[PBE] NiAs-type PtSb(101̄0) surface, 3.7 Å film: work function Φ = 5.0 eV
[PBE] InBi, (100)-oriented slab, about 10 Å thick, with Sb for the outermost Bi: work function Φ = 4.1 eV
[PBE] rhombohedral Sb(101̄1) surface [R3̄m, #166], 18.0 Å film: work function Φ = 4.5 eV; vs measured: Sb (R-3m): work function 4.7 eV
[PBEsol] ordered Zr₀.₅Ti₀.₅Si(010) surface [Pmc2₁, #26], 10.4 Å film: work function Φ = 3.5 eV
[r2SCAN] MnAlGe, (100) film, about 8 Å thick, with Fe for the outermost Mn: work function Φ = 4.6 eV
[LDA] TiCr₂Si₆(001) surface [C222, #21], 12.7 Å film (remark: doubtful): work function Φ = 4.7 eV
[PBE+D3] 2H-LaBr₂ [P6₃/mmc, #194], 2D sheet, 2 layers: work function Φ = 4.1 eV
[LDA] ZrSi₂(001) surface [Cmcm, #63], 3.7 Å film: work function Φ = 4.4 eV; vs measured: ZrSi2 (Cmcm): work function 3.9 eV
[r2SCAN+SOC] NbW₂S₃Se₃, 2D sheet: work function Φ = 5.6 eV
[PBEsol] SrBiTe₂F, neutral missing F atom (V_F) in a sheet, 20-atom cell (remark: doubtful): work function Φ = 4.1 eV
[r2SCAN+D3(BJ)] Na2CuInP2, (001) film, about 7 Å thick, with K for the outermost Na: work function Φ = 1.7 eV
[RPBE] LaIrSi3 [I4mm], (100) surface, 4.3 Å film: work function Φ = 4.1 eV
[PBEsol] YPtCd, (110)-oriented slab, about 8 Å thick: work function Φ = 3.9 eV
[r2SCAN] L12 Fe₃Ga(111) surface, 4.2 Å film: work function Φ = 4.8 eV
[WC] HfZr₂CN₂(010) surface [Immm, #71], 9.2 Å film: work function Φ = 2.4 eV
[r2SCAN] MnP(100) surface [Pnma, #62], 10.4 Å film (remark: doubtful): work function Φ = 5.0 eV
[HSE06] SnSSe, As-on-Se substitution (As_Se) in a sheet, 14.3% As (remark: doubtful: the k-mesh, or the interpolation on it, may be too coarse): work function Φ = 6.2 eV
[PBE] PdAuSn8 [C222], (010) surface, 17.6 Å film: work function Φ = 4.0 eV
[PBEsol] Pt₂Al₉(001) surface [P2₁/c, #14], 8.8 Å film: work function Φ = 4.4 eV
[vdW-DF-cx] HfCoNiSi₂(100) surface [I4̄m2, #119], 3.7 Å film: work function Φ = 4.3 eV
[PBE+D3(BJ)] Nb₂W₃S₅Se₅ [Cm, #8], 2D sheet, 2 layers (remark: doubtful): work function Φ = 5.4 eV
[PBE] InSn(010) surface [C2/m, #12], 10.1 Å film: work function Φ = 3.9 eV
[PBE] AuCu₂(112̄0) surface [P3̄m1, #164], 5.4 Å film: work function Φ = 4.7 eV
[PBE] TaC [F-43m], (110) surface, 11.9 Å film: work function Φ = 3.9 eV; vs measured: TaC (Fm-3m): work function 3.93 eV (298 K)
[PBEsol] MoRu₃(0001) surface [P6₃/mmc, #194], 8.6 Å film: work function Φ = 4.8 eV
[PBE] ScHf5 [P-62m], (10-10) surface, 4.8 Å film: work function Φ = 2.8 eV
[PBEsol] TaPbSe₂(112̄0) surface [P6̄m2, #187], 7.0 Å film: work function Φ = 4.4 eV
[SCAN] Bi₂O₂S(100) surface [I4/mmm, #139], 5.7 Å film: work function Φ = 4.5 eV
[PBE] rutile MoO₂(100) surface, 7.0 Å film: work function Φ = 4.7 eV; vs measured: MoO2 (P21/c): work function 5.9 eV (photoemission spectroscopy)
[PBE] ordered PtGe₀.₅Si₀.₅(010) surface [P2₁/m, #11], 5.5 Å film: work function Φ = 4.7 eV
[PBE] TiSi, (010)-oriented slab, about 8 Å thick, with Hf for the outermost Ti: work function Φ = 3.5 eV
[LDA] Sr, (311)-oriented slab, about 8 Å thick, with Ca for the outermost Sr: work function Φ = 2.7 eV